| Compound | Space group | Functional | Result |
|---|---|---|---|
| Pb3SBr4 | P21/m | r2SCAN+rVV10 | cell volume per atom 31.1 Å3/atom |
| PdZr6As2 | P-62m | r2SCAN | elastic tensor component C11 215 GPa; elastic tensor component C12 86.8 GPa; elastic tensor component C13 94.5 GPa; elastic tensor component C33 186 GPa; elastic tensor component C44 77.9 GPa |
| UK3Cl6 | P21/c | r2SCAN+U | electron effective mass mn* (density of states) 11 m_0; Nc at 300 K 9.3e+20 cm^-3; splitting between the lowest CB and the next like-spin CB 0.00 eV; opposite-spin CB edge relative to the overall CB minimum 0.09 eV; hole DOS effective mass 35 m_0; 300 K effective density of valence-band states NV 5.3e+21 cm^-3 |
| Sc6GeSb2Te3 | C2/m | r2SCAN | density of states at the Fermi level 0.41 per eV per atom |
| HfInCsF6 | P312 | r2SCAN | me* 1.30 m_0 |
| AlRh2Sc | P4/mmm | r2SCAN | Vzz(Al) 0.96 ×10²¹ V/m²; asymmetry parameter of the electric field gradient at Al 0.00; unsigned quadrupole coupling constant (QCC) of Al 3.39 MHz; frequency of the uppermost Al NQR line 1.02 MHz |
| anatase HfO2 | - | r2SCAN + SOC | spin splitting of the valence band 0.00 meV; linear spin-splitting coefficient for holes 0.00 eV Å; magnitude of the conduction-band spin splitting 0.00 meV; k-linear conduction-band spin-splitting coefficient 0.00 eV Å |
| IrLuSr2O6 | P21/c | r2SCAN | N(EF) with SOC 0.24 per eV per atom |